Calculated properties

When GaAs (F-43m) with a substitutional calcium concentration of 1.4×10²¹ cm⁻³ (6.25% of the gallium sublattice) (neutral dopants in a periodic supercell, undoped r2SCAN lattice parameters, without SOC) is calculated with TASK on r2SCAN geometries (remark: the same calculation in HSE06 missed its lab check; the mass is rough, as the band is strongly mixed), the m*$_h$,opt is 0.690 m₀ and the ω$_p$ (unscreened) is 1.66 eV.
When Cd-doped InAlP$_2$ (P-4m2, 6.25% of In sites substituted, 6.8×10²⁰ cm⁻³) (ordered-alloy model without spin-orbit coupling, periodic arrangement of neutral dopant atoms, undoped bulk r2SCAN cell dimensions) is calculated with TASK on r2SCAN geometries (remark: the same calculation in HSE06 missed its lab check), the m*$_h$,opt is 0.677 m₀ and the ω$_p$ (unscreened) is 1.18 eV.